an isolated pair of neutral Cl and Sr atoms, lowest electronic state found, relative to the separate atoms | scalar-relativistic r²SCAN (remark: not checked against measurements) | interatomic potential at 1.1 Å: 85.94 eV | interatomic potential at 1.2 Å: 58.52 eV | interatomic potential at 1.3 Å: 40.22 eV | interatomic potential at 1.4 Å: 27.53 eV | interatomic potential at 1.5 Å: 18.05 eV | interatomic potential at 1.6 Å: 11.22 eV